DFT results

With PBEsol, we obtain for Na1 Nb1 O6 Pb1 Sr1 (space group F4̄3m, no. 216) (remark: doubtful) an orientationally averaged effective hole mass (harmonic average) of 1.451 m₀.